Simulation summary

Q: What does r2SCAN+U give for MnNaBr3 [R-3]?
A: The E_AFM − EFM at the same geometry is -0.6 meV per magnetic atom, the Δ(E_AFM − EFM) per +1% volumetric strain is 0.04 meV per magnetic atom, the ferromagnetic moment size normalised to that in the antiparallel configuration is 1.00 and the relative volume excess of the ferromagnetic state over the antiparallel spin state is 0.02 %.

Q: What does GGA-PBE give for rock salt manganese mononitride [Fm-3m]?
A: The E_AFM − EFM at the same geometry is -89.8 meV per magnetic atom, the Δ(E_AFM − EFM) per +1% volumetric strain is -4.25 meV per magnetic atom and the ferromagnetic moment size normalised to that in the antiparallel configuration is 0.95.

Q: What does r2SCAN+U give for VNa2F4 [Cmmm]?
A: The E_AFM − EFM at the same geometry is -6.5 meV per magnetic atom, the Δ(E_AFM − EFM) per +1% volumetric strain is 0.70 meV per magnetic atom, the relative volume excess of the ferromagnetic state over the antiparallel spin state is 0.30 %, the ferromagnetic moment size normalised to that in the antiparallel configuration is 1.00, the magnitude of the shift in the ferromagnetic stabilization energy relative to antiparallel order for a 1% larger cell volume is 0.70 meV per magnetic atom and the absolute volumetric strain at which the two magnetic states would have equal energy is 6.7 %.

Q: What does r2SCAN+U give for CoTl2F4 [C2/m]?
A: The E_AFM − EFM at the same geometry is -31.7 meV per magnetic atom, the Δ(E_AFM − EFM) per +1% volumetric strain is 0.54 meV per magnetic atom, the ferromagnetic moment size normalised to that in the antiparallel configuration is 1.01 and the relative volume excess of the ferromagnetic state over the antiparallel spin state is 0.18 %.

Q: What does r²SCAN give for MgMn2Ni3Ge3 [Pnma]?
A: The E_AFM − EFM at the same geometry is -25.5 meV per magnetic atom, the Δ(E_AFM − EFM) per +1% volumetric strain is -1.94 meV per magnetic atom, the relative volume excess of the ferromagnetic state over the antiparallel spin state is -0.44 % and the ferromagnetic moment size normalised to that in the antiparallel configuration is 0.98.

Task: estimate the r2SCAN+rVV10 result for CuCr2Se3Cl [R-3m].
Answer: E_AFM − EFM at the same geometry 13.1 meV per magnetic atom, Δ(E_AFM − EFM) per +1% volumetric strain 0.42 meV per magnetic atom, relative volume excess of the ferromagnetic state over the antiparallel spin state 0.21 % and ferromagnetic moment size normalised to that in the antiparallel configuration 1.02

Q: What does r2SCAN+U give for RhCrSrO4 [P21/m]?
A: The E_AFM − EFM at the same geometry is -16.9 meV per magnetic atom, the Δ(E_AFM − EFM) per +1% volumetric strain is 1.75 meV per magnetic atom, the relative volume excess of the ferromagnetic state over the antiparallel spin state is 0.23 %, the ferromagnetic moment size normalised to that in the antiparallel configuration is 1.01, the relative decrease in the AFM stabilization energy for a 1% volume expansion is 10.3 % and the stabilisation energy of antiparallel over parallel spin order on the same fixed structure is 17 meV per magnetic atom.

Q: What does r²SCAN give for Al2Co4TaTi [R-3m]?
A: The E_AFM − EFM at the same geometry is 53.2 meV per magnetic atom, the Δ(E_AFM − EFM) per +1% volumetric strain is -2.33 meV per magnetic atom, the relative volume excess of the ferromagnetic state over the antiparallel spin state is -0.75 % and the ferromagnetic moment size normalised to that in the antiparallel configuration is 0.95.

Task: estimate the r2SCAN+rVV10 result for NiLiI3 [P6322].
Answer: E_AFM − EFM at the same geometry -18.1 meV per magnetic atom, Δ(E_AFM − EFM) per +1% volumetric strain 1.36 meV per magnetic atom, relative volume excess of the ferromagnetic state over the antiparallel spin state 0.66 %, ferromagnetic moment size normalised to that in the antiparallel configuration 1.01, relative decrease in the AFM stabilization energy for a 1% volume expansion 7.5 % and stabilisation energy of antiparallel over parallel spin order on the same fixed structure 18 meV per magnetic atom

Task: estimate the r²SCAN result for Ni2MnMgSi2 [P21/m].
Answer: E_AFM − EFM at the same geometry -71.2 meV per magnetic atom, Δ(E_AFM − EFM) per +1% volumetric strain -0.44 meV per magnetic atom, relative volume excess of the ferromagnetic state over the antiparallel spin state -0.07 % and ferromagnetic moment size normalised to that in the antiparallel configuration 0.96

Task: estimate the r2SCAN+rVV10 result for iron(II) oxide (FeO) [Pnma].
Answer: E_AFM − EFM at the same geometry -61.7 meV per magnetic atom, Δ(E_AFM − EFM) per +1% volumetric strain 4.53 meV per magnetic atom, relative volume excess of the ferromagnetic state over the antiparallel spin state 1.76 %, ferromagnetic moment size normalised to that in the antiparallel configuration 1.04, relative decrease in the AFM stabilization energy for a 1% volume expansion 7.3 % and stabilisation energy of antiparallel over parallel spin order on the same fixed structure 62 meV per magnetic atom

Q: What does r2SCAN+U give for Ni3O4 [Cmmm]?
A: The E_AFM − EFM at the same geometry is -107.5 meV per magnetic atom, the Δ(E_AFM − EFM) per +1% volumetric strain is 3.66 meV per magnetic atom, the ferromagnetic moment size normalised to that in the antiparallel configuration is 1.05, the relative volume excess of the ferromagnetic state over the antiparallel spin state is 1.00 %, the relative decrease in the AFM stabilization energy for a 1% volume expansion is 3.4 % and the stabilisation energy of antiparallel over parallel spin order on the same fixed structure is 108 meV per magnetic atom.

Q: What does r2SCAN+U give for VCoTl2Cl6 [Fm-3m]?
A: The E_AFM − EFM at the same geometry is 5.5 meV per magnetic atom, the Δ(E_AFM − EFM) per +1% volumetric strain is 0.00 meV per magnetic atom, the relative volume excess of the ferromagnetic state over the antiparallel spin state is 0.00 % and the ferromagnetic moment size normalised to that in the antiparallel configuration is 1.00.

Task: estimate the r2SCAN+U result for MoF4 [Cmmm].
Answer: E_AFM − EFM at the same geometry -28.9 meV per magnetic atom, Δ(E_AFM − EFM) per +1% volumetric strain 0.90 meV per magnetic atom, relative volume excess of the ferromagnetic state over the antiparallel spin state 0.20 %, ferromagnetic moment size normalised to that in the antiparallel configuration 1.00, relative decrease in the AFM stabilization energy for a 1% volume expansion 3.1 % and stabilisation energy of antiparallel over parallel spin order on the same fixed structure 29 meV per magnetic atom

Q: What does r2SCAN+U give for CrCoCsCl6 [F-43m]?
A: The E_AFM − EFM at the same geometry is 19.4 meV per magnetic atom, the Δ(E_AFM − EFM) per +1% volumetric strain is -0.42 meV per magnetic atom, the relative volume excess of the ferromagnetic state over the antiparallel spin state is -0.13 % and the ferromagnetic moment size normalised to that in the antiparallel configuration is 1.01.